Simulation summary

1. CrInS₃ (space group Cmc2₁, No. 36): r2SCAN+rVV10 lattice constant a 3.742 Å, lattice constant b 17.88 Å, lattice constant c 6.149 Å, density 4.247 g/cm³, mean distance to the nearest neighbour 2.427 Å, mean spacing of the layers 8.938 Å
2. Ni₂CaP₄(010) slab (space group Fddd, No. 70), 9.2 Å film: r2SCAN+rVV10 surface energy 1.3 J/m2
3. Au₅PdCa₈ (space group I-4, No. 82), neutral Au-site vacancy (V_Au) (site 1 of 2), 28-atom cell: vdW-DF-C09 density of states within about 0.4 eV of the Fermi level 0.544 states/eV per atom
4. Zn₅Au(10-10) slab (space group P-62m, No. 189), 12.4 Å film: DFT-r2SCAN work function 3.9 eV
5. GaNi₃Ca₂Si₄ (space group C222, No. 21), Ag incorporated on the Ni sublattice (Ag_Ni) (4-fold site), 1 in 9: DFT-r2SCAN density of states within about 0.4 eV of the Fermi level 0.344 states/eV per atom
6. Bi₂Te₃ (space group R3m, No. 160), two-dimensional (2D) nanosheet, 3 layers: HSE06+D3 electron effective mass 0.09 m_e
7. AuRuLa₄(010) slab (space group C2/c, No. 15), 12.7 Å film: r2SCAN+SOC (remark: doubtful: it includes the strain energy of another functional's geometry) surface energy 0.6 J/m2
8. Bi4TeSe3S2 (space group Cm): DFT (LDA) (remark: doubtful: it includes the strain energy of another functional's geometry) energy of mixing from Bi2Te2S and Bi2Se2S in the C2/m structure 2.937 meV/atom
9. ZrTiPd2Cu2In2 (space group P-4m2), Nb substituting for Zr, 1 in 4: DFT-PBEsol density of states within about 0.4 eV of the Fermi level 0.423 states/eV per atom
10. CuCs₅Sb₂ (space group R-3m, No. 166): DFT-HSE06 calculated widest gap near the Fermi level 1.403 eV, calculated gap between filled and empty levels 1.403 eV
11. Cd₅S₃Se₂(100) slab (space group Imm2, No. 44), 8.4 Å film: HISS calculated smallest direct gap 2.860 eV
12. LaScGe2O7 (space group C2): DFT-HSE06 calculated widest gap near the Fermi level 5.832 eV, calculated gap between filled and empty levels 5.832 eV
13. Sb2SSeTe (space group C2/m), sheet, 1 layer: HISS ionization potential 5.6 eV
14. AlAg₄Au₅ (space group P4/mmm, No. 123), Pb incorporated on the Al sublattice (Pb_Al), 1 in 4: DFT-PBEsol density of states within about 0.4 eV of the Fermi level 0.275 states/eV per atom
15. Cr3Co5 (space group Cmmm): DFT-r2SCAN (remark: doubtful) magnetic moment 0.6 μB/atom
16. CuO (space group P42/mmc): LDA+U (remark: doubtful: a missing or small moment may come from starting with too little spin, or none) density of states within about 0.4 eV of the Fermi level 0.523 states/eV per atom
17. Hf6InN (space group R-3), (11-20) surface, 12.6 Å film: HISS work function 3.7 eV
18. TiTa₂Sr₃O₉ (space group P-3m1, No. 164), N incorporated on the O sublattice (N_O) (next to 2 Ta), 11.1% N: DFT (LDA) density of states within about 0.4 eV of the Fermi level 0.167 states/eV per atom
19. TiSi(010) slab (space group Cmmm, No. 65), 6.2 Å film: r2SCAN+rVV10 density of states within about 0.2 eV of the Fermi level 0.699 states/eV per atom
20. BiOsSe (space group P2₁/c, No. 14): PET-OMat-S (machine-learned potential) volume 22 Å³/atom
21. SrOs2O6 (space group P-31m): DFT-r2SCAN lattice constant a 5.309 Å, lattice constant c 5.122 Å, density 7.493 g/cm³, mean distance to the nearest neighbour 2.012 Å, shortest distance between two atoms 1.946 Å
22. AuPdPt₄ (space group P4/mmm, No. 123): PET-MAD-S 1.6 (machine-learned potential) formation energy 0.0 eV/atom
23. SnCu₂Au (space group Amm2, No. 38): MACE-MPA-0 (machine-learned potential) bulk modulus 89 GPa
24. ZnBe₂Se₃(010) slab (space group Cc, No. 9), 11.3 Å film: optB86b-vdW electron affinity 3.3 eV